* clean Cu2O(111) slab, surface Cu atom (bonded to O, and to Cl of the adsorbate; 0.6 Å below the adsorbate-free surface's top heavy atom) beside reacted SiH2Cl2 (split into ClH2Si (on Cu and O) and Cl (on Cu)), adsorption density 0.81 nm⁻²: r2SCAN ΔSCF on r2SCAN+rVV10 geometries (remark: its lab check passed, but had no case like this; another termination may be more stable; the surface is metastable, as it has a lower form; includes a rearrangement of the slab; other products may be lower; less sure for a transition metal in a compound) core-level Cu 2p3/2 binding-energy shift (relative to the substrate's own line) 0.34 eV, initial-state part of the Cu 2p3/2 shift (relative to the substrate's own line) -0.34 eV, final-state (screening) part of the Cu 2p3/2 shift (relative to the substrate's own line) 0.68 eV